Computed values

β-Si3N4 (P6_3/m), Pt_Si, charge -4, Pt relaxed off the site by r2SCAN meta-GGA -> d(Pt–N) for the nearest N atom among the neighbours of Pt and of its original site 2.05 Å, longitudinal spring constant between platinum and its nearest nitrogen atom among the neighbors of its relaxed and initial positions 15.4 eV/Å², Pt–N distance for the 2nd nearest N atom among the neighbors of Pt and of its initial site 2.06 Å, longitudinal force constant between Pt and the 2nd nearest of the N atoms neighboring it or its starting site 11.6 eV/Å², d(Pt–Si) for the nearest Si atom among the neighbours of Pt and of its original site 2.26 Å, longitudinal spring constant between platinum and its nearest silicon atom among the neighbors of its relaxed and initial positions 12.4 eV/Å²